DFT results

When Si hopping at a roughened (001) Si/SiO2 boundary (path Si⁰→Si³⁺→O, entry 25, r(Si-Si) = 2.37 Å, θ(Si-O-Si) = 141°) is calculated with hybrid DFT (HSE06), the formation energy relative to the atom in crystalline Si is 3.50 eV, the energy change in the hop is 0.04 eV and the migration barrier is 1.55 eV. We ran r2SCAN (VASP, relaxed, mesh: 1, repeats: 2x2x1) on O hopping along Si⁰-Si²⁺-O at a Si(001)/SiO2 interface, model A (entry 12: Si-Si 2.33 Å, Si-O-Si 138°) and found that its formation energy relative to the atom in crystalline Si is -0.51 eV.